Al(CH₃)₂* + MoO₂Cl₂* → Al(CH₃)₂Cl* + MoO₂Cl* on Mo(110) | harmonic transition-state theory on optB88-vdW//rev-vdW-DF2 (remark: the same calculation in rev-vdW-DF2 missed its lab check on barriers; only an estimate, as no saddle converged) | log10 of the forward rate constant in s⁻¹ (200 °C, per site at unit coverages) 9.0 | log10 of the forward rate constant in s⁻¹ (300 °C, per site at unit coverages) 9.5 | log10 of the forward rate constant in s⁻¹ (400 °C, per site at unit coverages) 9.9 | log10 of the backward rate constant in s⁻¹ (300 °C, per site at unit coverages) 10.3
surface reaction CH₃Cl* → CH₃* + Cl* on the Si-terminated IrSi(011) surface (axes b < a < c) | harmonic transition-state theory on RPBE//rev-vdW-DF2 | log10 of the forward rate constant in s⁻¹ (200 °C) 3.7 | log10 of the forward rate constant in s⁻¹ (300 °C) 5.2 | log10 of the forward rate constant in s⁻¹ (400 °C) 6.3 | log10 of the backward rate constant in s⁻¹ (300 °C, per site at unit coverages) -12.1 | log10 of the reaction probability per collision from the gas (300 °C) -10.5
reaction SiI3CH3* → SiI2CH3* + I* on Si-terminated ZrSi2(021) (axes c < a < b) | harmonic transition-state theory on r2SCAN+rVV10//rev-vdW-DF2 (remark: the same calculation in rev-vdW-DF2 missed its lab check on barriers) | log10 of the forward rate constant in s⁻¹ (200 °C) 10.9 | log10 of the forward rate constant in s⁻¹ (300 °C) 11.2 | log10 of the forward rate constant in s⁻¹ (400 °C) 11.4 | log10 of the backward rate constant in s⁻¹ (300 °C, per site at unit coverages) -6.2 | log10 of the reaction probability per collision from the gas (300 °C) -0.3
Ti(CH₃)Cl₃* + AlH₃* ⟶ Ti(CH₃)Cl₂* + AlH₃Cl* step at the Al-terminated γ-TiAl (110) slab | harmonic transition-state theory on RPBE//rev-vdW-DF2 | log10 of the forward rate constant in s⁻¹ (200 °C, per site at unit coverages) 2.2 | log10 of the forward rate constant in s⁻¹ (300 °C, per site at unit coverages) 4.2 | log10 of the forward rate constant in s⁻¹ (400 °C, per site at unit coverages) 5.6
splitting of adsorbed TiBr₃ into adsorbed TiBr₂ and one bromine adatom on the silicon-terminated (210) face of TiSi (axis lengths b < c < a) | harmonic transition-state theory on optB88-vdW//rev-vdW-DF2 (remark: the same calculation in rev-vdW-DF2 missed its lab check on barriers) | log10 of the forward rate constant in s⁻¹ (200 °C) 7.3 | log10 of the forward rate constant in s⁻¹ (300 °C) 8.2 | log10 of the forward rate constant in s⁻¹ (400 °C) 8.9 | log10 of the backward rate constant in s⁻¹ (300 °C, per site at unit coverages) 11.7
the reaction Si(CH3)3(OC(CF3)(CHC(CF3)(O)))* → Si(CH3)2(OC(CF3)(CHC(CF3)(O)))* + CH3* on Ru(0001) | harmonic transition-state theory on r2SCAN+rVV10//rev-vdW-DF2 (remark: the same calculation in rev-vdW-DF2 missed its lab check on barriers) | log10 of the forward rate constant in s⁻¹ (200 °C) 3.1 | log10 of the forward rate constant in s⁻¹ (300 °C) 4.7 | log10 of the forward rate constant in s⁻¹ (400 °C) 5.8 | log10 of the backward rate constant in s⁻¹ (300 °C, per site at unit coverages) -0.8 | log10 of the reaction probability per collision from the gas (300 °C) 0.0
the reaction SiH2Cl2* → SiHCl2* + H* on Co/Si-terminated CoSi(100) precovered with 20.5 Co per nm², 1.17 nm² cell | harmonic transition-state theory on optB88-vdW//rev-vdW-DF2 (remark: the same calculation in rev-vdW-DF2 missed its lab check on clean surfaces' barriers; it may split as it lands; the saddle is mainly another motion than the bond's breaking; further bonds break past the saddle) | log10 of the forward rate constant in s⁻¹ (200 °C) 11.8 | log10 of the forward rate constant in s⁻¹ (300 °C) 11.9 | log10 of the forward rate constant in s⁻¹ (400 °C) 11.9
SiCl₂F₂(ads) → SiCl₂F(ads) + F(ads) on Si-terminated Mo₅Si₃(110) | harmonic transition-state theory on RPBE//rev-vdW-DF2 (remark: the reactant is unbound in this method, so this means little) | log10 of the forward rate constant in s⁻¹ (200 °C) -0.6 | log10 of the forward rate constant in s⁻¹ (300 °C) 1.6 | log10 of the forward rate constant in s⁻¹ (400 °C) 3.2
reaction Ta(N(CH3)2)2(NH3)* → Ta(N(CH3)2)(NH3)* + N(CH3)2* on N-terminated ε-TaN(10-11) | harmonic transition-state theory on RPBE//rev-vdW-DF2 (remark: close to its periodic image, so may depend on the cell's size) | log10 of the forward rate constant in s⁻¹ (200 °C) 8.0 | log10 of the forward rate constant in s⁻¹ (300 °C) 9.0 | log10 of the forward rate constant in s⁻¹ (400 °C) 9.8 | log10 of the backward rate constant in s⁻¹ (300 °C, per site at unit coverages) 1.4
the reaction Al(iPr-amd)Cl* → AlCl* + iPr-amd* on Al-terminated θ-CuAl2(001), iPr-amd: N,N'-diisopropylacetamidinate | harmonic transition-state theory on r2SCAN+rVV10//rev-vdW-DF2 (remark: the same calculation in rev-vdW-DF2 missed its lab check on barriers) | log10 of the forward rate constant in s⁻¹ (200 °C) 3.5 | log10 of the forward rate constant in s⁻¹ (300 °C) 5.3 | log10 of the forward rate constant in s⁻¹ (400 °C) 6.6 | log10 of the backward rate constant in s⁻¹ (300 °C, per site at unit coverages) 6.8
the reaction N2H4* + Br* → NH2NH* + HBr* on N/Ti-terminated TiN(100) | harmonic transition-state theory on RPBE//rev-vdW-DF2 (remark: freeing the products takes more than this barrier; a lower minimum lies just before the saddle; only an estimate, as no saddle converged; a reactant or product has no intact minimum) | log10 of the forward rate constant in s⁻¹ (200 °C, per site at unit coverages) -0.3 | log10 of the forward rate constant in s⁻¹ (300 °C, per site at unit coverages) 2.2 | log10 of the forward rate constant in s⁻¹ (400 °C, per site at unit coverages) 4.0
the reaction Pt(CH3)2(CO)2* → Pt(CH3)(CO)2* + CH3* on Si-terminated PtSi(011) (axes b < a < c) | harmonic transition-state theory on optB88-vdW//rev-vdW-DF2 (remark: the same calculation in rev-vdW-DF2 missed its lab check on barriers; it probably has a faster way to split) | log10 of the forward rate constant in s⁻¹ (200 °C) 8.5 | log10 of the forward rate constant in s⁻¹ (300 °C) 9.1 | log10 of the forward rate constant in s⁻¹ (400 °C) 9.6 | log10 of the backward rate constant in s⁻¹ (300 °C, per site at unit coverages) -3.3 | log10 of the reaction probability per collision from the gas (300 °C) 0.0
reaction Si(CH3)2(OCH(CH2N(CH3)2)(CH3))* → Si(CH3)(OCH(CH2N(CH3)2)(CH3))* + CH3* on Cu(111) | harmonic transition-state theory on rev-vdW-DF2 (remark: this method missed its lab check on barriers) | log10 of the forward rate constant in s⁻¹ (200 °C) 2.6 | log10 of the forward rate constant in s⁻¹ (300 °C) 4.5 | log10 of the forward rate constant in s⁻¹ (400 °C) 5.9 | log10 of the backward rate constant in s⁻¹ (300 °C, per site at unit coverages) 9.7
bond scission in Mo(HBr)N* to give MoN* and HBr* on a β-Mo₂N(001) slab terminated by Mo and N atoms | harmonic transition-state theory on RPBE//rev-vdW-DF2 | log10 of the forward rate constant in s⁻¹ (200 °C) 8.6 | log10 of the forward rate constant in s⁻¹ (300 °C) 9.3 | log10 of the forward rate constant in s⁻¹ (400 °C) 9.8 | log10 of the backward rate constant in s⁻¹ (300 °C, per site at unit coverages) 12.2
surface reaction cyclo[CCCHCHCH]* → CHCHCHCC* over the Ni/Si-terminated (111) plane of NiSi | harmonic transition-state theory on r2SCAN+rVV10//rev-vdW-DF2 (remark: the same calculation in rev-vdW-DF2 missed its lab check on barriers; the surface itself rearranges) | log10 of the forward rate constant in s⁻¹ (200 °C) -10.1 | log10 of the forward rate constant in s⁻¹ (300 °C) -6.0 | log10 of the forward rate constant in s⁻¹ (400 °C) -3.2 | log10 of the backward rate constant in s⁻¹ (300 °C) -0.2
reaction Ni(tmeda)Cl2* → Ni(tmeda)Cl* + Cl* on Ni-terminated δ-Ni2Si(100) (axes b < a < c), tmeda: tetramethylethylenediamine | harmonic transition-state theory on rev-vdW-DF2 (remark: this method missed its lab check on barriers) | log10 of the forward rate constant in s⁻¹ (200 °C) 10.1 | log10 of the forward rate constant in s⁻¹ (300 °C) 10.7 | log10 of the forward rate constant in s⁻¹ (400 °C) 11.2 | log10 of the backward rate constant in s⁻¹ (300 °C, per site at unit coverages) -1.9 | log10 of the reaction probability per collision from the gas (300 °C) 0.0
reaction Ir(cod)* → Ir(cyclo[CCH2CH2CHCHCH2CH2CH])* + H* on Ir(111), cod: 1,5-cyclooctadiene | harmonic transition-state theory on rev-vdW-DF2 (remark: this method missed its lab check on barriers) | log10 of the forward rate constant in s⁻¹ (200 °C) 6.3 | log10 of the forward rate constant in s⁻¹ (300 °C) 7.3 | log10 of the forward rate constant in s⁻¹ (400 °C) 8.0 | log10 of the backward rate constant in s⁻¹ (300 °C, per site at unit coverages) 5.5
HfNCl* dissociation to HfN* + Cl* on HfN(100) (Hf/N termination) | harmonic transition-state theory on RPBE//rev-vdW-DF2 (remark: the program warned about an electronic state) | log10 of the forward rate constant in s⁻¹ (200 °C) 5.5 | log10 of the forward rate constant in s⁻¹ (300 °C) 6.7 | log10 of the forward rate constant in s⁻¹ (400 °C) 7.6 | log10 of the backward rate constant in s⁻¹ (300 °C, per site at unit coverages) 8.6
Al(C₂H₅)F₂(ads) → AlF₂(ads) + C₂H₅(ads) on Al₃Ti(110) with Al termination | harmonic transition-state theory on RPBE//rev-vdW-DF2 | log10 of the forward rate constant in s⁻¹ (200 °C) 6.9 | log10 of the forward rate constant in s⁻¹ (300 °C) 7.9 | log10 of the forward rate constant in s⁻¹ (400 °C) 8.6 | log10 of the backward rate constant in s⁻¹ (300 °C, per site at unit coverages) 10.7 | log10 of the reaction probability per collision from the gas (300 °C) -0.6
the reaction Ru(C2H5)Cl(CO)3* → RuCl(CO)3* + C2H5* on Al-terminated RuAl(100) | harmonic transition-state theory on RPBE//rev-vdW-DF2 | log10 of the forward rate constant in s⁻¹ (200 °C) 7.6 | log10 of the forward rate constant in s⁻¹ (300 °C) 8.7 | log10 of the forward rate constant in s⁻¹ (400 °C) 9.5 | log10 of the backward rate constant in s⁻¹ (300 °C, per site at unit coverages) 1.9
the reaction Al(CH3CH(CH2)CH3)3Cl* + Ir(CO)3* → Al(CH3CH(CH2)CH3)2Cl* + Ir(CH3CH(CH2)CH3)(CO)3* on Al/Ir-terminated IrAl(110) | harmonic transition-state theory on rev-vdW-DF2 (remark: this method missed its lab check on barriers; a bond is so stretched that an adsorbate may be little more than its pieces; the barrier may be far too high, as the path may not begin at the reactant's lowest pose; the path may not begin at the reactant's pose) | log10 of the forward rate constant in s⁻¹ (200 °C, per site at unit coverages) -2.6 | log10 of the forward rate constant in s⁻¹ (300 °C, per site at unit coverages) -0.1 | log10 of the forward rate constant in s⁻¹ (400 °C, per site at unit coverages) 1.6
detachment of acac from SiH₃ in SiH₃OC(CH₃)(CHC(CH₃)(O))* on Rh(211), with both fragments remaining adsorbed, acac: acetylacetonate | harmonic transition-state theory on optB88-vdW//rev-vdW-DF2 (remark: the same calculation in rev-vdW-DF2 missed its lab check on barriers; a lower, chelated state may have been missed; the path may rise further; it probably has a faster way to split; only an estimate, as no saddle converged; further bonds break past the saddle) | log10 of the forward rate constant in s⁻¹ (200 °C) 11.7 | log10 of the forward rate constant in s⁻¹ (300 °C) 11.9 | log10 of the forward rate constant in s⁻¹ (400 °C) 12.1
elementary step SiH₃* → SiH₂* + H* at the Co/Si-terminated (110) surface of CoSi₂ | harmonic transition-state theory on r2SCAN+rVV10//rev-vdW-DF2 (remark: the same calculation in rev-vdW-DF2 missed its lab check on barriers) | log10 of the forward rate constant in s⁻¹ (200 °C) 12.1 | log10 of the forward rate constant in s⁻¹ (300 °C) 12.3 | log10 of the forward rate constant in s⁻¹ (400 °C) 12.5 | log10 of the backward rate constant in s⁻¹ (300 °C, per site at unit coverages) 10.9
reaction CH₃CH₂C(O)CHCHCHCH* + O* → CH₃CH₂C(O)CCHCHCH* + OH* on the Co(0001) surface | harmonic transition-state theory on r2SCAN+rVV10//rev-vdW-DF2 (remark: the same calculation in rev-vdW-DF2 missed its lab check on barriers; its magnetic state may differ from rev-vdW-DF2's) | log10 of the forward rate constant in s⁻¹ (200 °C, per site at unit coverages) -1.0 | log10 of the forward rate constant in s⁻¹ (300 °C, per site at unit coverages) 1.5 | log10 of the forward rate constant in s⁻¹ (400 °C, per site at unit coverages) 3.3 | log10 of the backward rate constant in s⁻¹ (300 °C, per site at unit coverages) 0.5
the reaction CH3CH2CH3* → CH3CH2CH2* + H* on Si-terminated NbSi2(10-12) | harmonic transition-state theory on RPBE//rev-vdW-DF2 (remark: the reactant is unbound in this method, so this means little) | log10 of the forward rate constant in s⁻¹ (200 °C) -2.9 | log10 of the forward rate constant in s⁻¹ (300 °C) -0.4 | log10 of the forward rate constant in s⁻¹ (400 °C) 1.4
SiH₃Cl(ads) → SiH₃(ads) + Cl(ads) on Si-terminated NiSi₂(111) | harmonic transition-state theory on r2SCAN+rVV10//rev-vdW-DF2 (remark: the same calculation in rev-vdW-DF2 missed its lab check on barriers) | log10 of the forward rate constant in s⁻¹ (200 °C) 5.3 | log10 of the forward rate constant in s⁻¹ (300 °C) 6.3 | log10 of the forward rate constant in s⁻¹ (400 °C) 7.1 | log10 of the backward rate constant in s⁻¹ (300 °C, per site at unit coverages) -2.8 | log10 of the reaction probability per collision from the gas (300 °C) -6.3
elementary step CH₃CH(CH₃)NCHCHNC(CH)CH₃* → CH₃C(CH)NCHCHNC(CH₃)CH₃* + H* at the Al/Ni-terminated (110) surface of NiAl | harmonic transition-state theory on rev-vdW-DF2 (remark: this method missed its lab check on barriers) | log10 of the forward rate constant in s⁻¹ (200 °C) 3.9 | log10 of the forward rate constant in s⁻¹ (300 °C) 5.6 | log10 of the forward rate constant in s⁻¹ (400 °C) 6.7 | log10 of the backward rate constant in s⁻¹ (300 °C, per site at unit coverages) 6.8
reaction Mo((CH3)3CN)2(N(CH3)2)2* → Mo((CH3)3CN)2(N(CH3)2)* + N(CH3)2* on Si-terminated tetragonal MoSi2(112) | harmonic transition-state theory on RPBE//rev-vdW-DF2 (remark: the saddle has no imaginary mode on a rigid slab; the barrier may be too low, as DFT didn't follow the whole path) | log10 of the forward rate constant in s⁻¹ (200 °C) 10.6 | log10 of the forward rate constant in s⁻¹ (300 °C) 11.0 | log10 of the forward rate constant in s⁻¹ (400 °C) 11.3 | log10 of the backward rate constant in s⁻¹ (300 °C, per site at unit coverages) -5.9 | log10 of the reaction probability per collision from the gas (300 °C) -12.5
the reaction Al(N(CH3)2)2Cl* → Al(N(CH3)2)Cl* + N(CH3)2* on Al/Sc-terminated Al3Sc(111) | harmonic transition-state theory on optB88-vdW//rev-vdW-DF2 (remark: the same calculation in rev-vdW-DF2 missed its lab check on barriers) | log10 of the forward rate constant in s⁻¹ (200 °C) 6.1 | log10 of the forward rate constant in s⁻¹ (300 °C) 7.3 | log10 of the forward rate constant in s⁻¹ (400 °C) 8.2 | log10 of the backward rate constant in s⁻¹ (300 °C, per site at unit coverages) 7.7 | log10 of the reaction probability per collision from the gas (300 °C) 0.0
surface reaction Ta(CH₃CH(CH₂)CH₃)(CH₃)₃Cl(ads) → Ta(CH₃)₃Cl(ads) + CH₃CH(CH₂)CH₃(ads) on Al-terminated Al₃Ta(110) | harmonic transition-state theory on RPBE//rev-vdW-DF2 | log10 of the forward rate constant in s⁻¹ (200 °C) 8.2 | log10 of the forward rate constant in s⁻¹ (300 °C) 9.0 | log10 of the forward rate constant in s⁻¹ (400 °C) 9.5 | log10 of the backward rate constant in s⁻¹ (300 °C, per site at unit coverages) -6.0
elementary step Al(CH₃CH(CH₂)CH₃)2Cl* → Al(CH₃CH(CH₂)CH₃)2* + Cl* over the Al–Rh-terminated (110) surface of RhAl | harmonic transition-state theory on r2SCAN+rVV10//rev-vdW-DF2 (remark: the same calculation in rev-vdW-DF2 missed its lab check on barriers; an adsorbate has partly split) | log10 of the forward rate constant in s⁻¹ (200 °C) 9.7 | log10 of the forward rate constant in s⁻¹ (300 °C) 10.3 | log10 of the forward rate constant in s⁻¹ (400 °C) 10.7
loss of one H atom from adsorbed HCOO to the W(110) surface, leaving CO₂* and H* | harmonic transition-state theory on RPBE//rev-vdW-DF2 | log10 of the forward rate constant in s⁻¹ (200 °C) 10.2 | log10 of the forward rate constant in s⁻¹ (300 °C) 10.8 | log10 of the forward rate constant in s⁻¹ (400 °C) 11.2 | log10 of the backward rate constant in s⁻¹ (300 °C, per site at unit coverages) 6.8